Computed values

With GGA-PBE, we obtain for tetragonal TiCaO3 (+1% equibiaxial strain in (001)) an energy relative to the unstrained cell of 2.010 meV/atom and a mean in-plane stress, positive in tension of 2.858 GPa.
With MACE-MPA-0 (machine-learned potential), we obtain for AlHfCaSrO6 (F-43m, No. 216) (-4.5% biaxial strain parallel to (001), zero out-of-plane strain) an energy relative to the unstrained cell of 66.06 meV/atom and a mean in-plane stress, positive in tension of -21.55 GPa.
Calculations on chalcopyrite GaAgS2 (-2% equibiaxial strain in (001)) with PET-OMAD-S+D3(BJ) (machine-learned potential) yield an energy relative to the unstrained cell of 3.519 meV/atom and a mean in-plane stress, positive in tension of -1.381 GPa.
Calculations on Zn3S2Se (Cm, No. 8) (ε_[100] = -1.6%, uniaxial) with Stillinger-Weber (force field) yield an energy relative to the unstrained cell of 1.557 meV/atom and a uniaxial stress, positive in tension of -1.464 GPa.
Calculations on a two-dimensional (2D) nanosheet of BiSbTe3 (ε_biax = +4.5% in plane) with r²SCAN yield an energy relative to the unstrained cell of 29.57 meV/atom and a mean in-plane stress, positive in tension of 2.948 N/m.
With PET-OMat-S (machine-learned potential), we obtain for HfN (P6_3/mmc, No. 194) (-0.5% equibiaxial strain in (0001)) an energy relative to the unstrained cell of 1.005 meV/atom and a mean in-plane stress, positive in tension of -2.775 GPa.
Calculations on In6P5As (Pm, No. 6) (+3% biaxial strain parallel to (001), zero out-of-plane strain) with PET-OMAD-S (machine-learned potential) yield an energy relative to the unstrained cell of 20.84 meV/atom and a mean in-plane stress, positive in tension of 3.981 GPa.
Calculations on Ba2TiSnO6 (P4/mmm) (+2.4% biaxial strain in the (001) plane, other dimensions held) with rigid-ion Morse (force field) yield an energy relative to the unstrained cell of 16.16 meV/atom and a mean in-plane stress, positive in tension of 7.529 GPa.
Calculations on ZnSiN2 (P3m1, No. 156) (-0.75% equibiaxial strain in (0001)) with vdW-DF-cx yield an energy relative to the unstrained cell of 1.577 meV/atom and a mean in-plane stress, positive in tension of -3.248 GPa.
Calculations on w-InN (+1.5% equibiaxial strain in (0001)) with GGA-PBEsol yield an energy relative to the unstrained cell of 5.053 meV/atom and a mean in-plane stress, positive in tension of 3.572 GPa.
With MACE-MPA-0+D3(BJ) (machine-learned potential), we obtain for HgCu2SiSe4 (I-4, No. 82) (-1.6% equibiaxial strain in (001)) an energy relative to the unstrained cell of 1.875 meV/atom and a mean in-plane stress, positive in tension of -0.848 GPa.
With SevenNet-0+D3(BJ) (machine-learned potential), we obtain for ZnBe3O3Se (Pm, No. 6) (ε_[100] = +1.5%, uniaxial) an energy relative to the unstrained cell of 0.640 meV/atom and a uniaxial stress, positive in tension of 1.195 GPa.
With PET-OMAD-S+D3(BJ) (machine-learned potential), we obtain for NbOCl3 (P4_2/mnm, No. 136) (-1.2% equibiaxial strain in (001)) an energy relative to the unstrained cell of 0.580 meV/atom and a mean in-plane stress, positive in tension of -0.400 GPa.
Calculations on HfZr2TiO8 (C222) (-1% biaxial strain in the (001) plane) with GGA-PBEsol yield an energy relative to the unstrained cell of 1.604 meV/atom and a mean in-plane stress, positive in tension of -1.841 GPa.
Calculations on Sn3Sr2BaO9 (P4/mmm, No. 123) (ε_[110] = +2.4%, uniaxial) with r²SCAN yield an energy relative to the unstrained cell of 5.685 meV/atom and a uniaxial stress, positive in tension of 5.776 GPa.
With GGA-PBE, we obtain for Ge3Si (P-3m1, No. 164) (ε_[0001] = +1.6%, uniaxial) an energy relative to the unstrained cell of 2.664 meV/atom and a uniaxial stress, positive in tension of 2.334 GPa.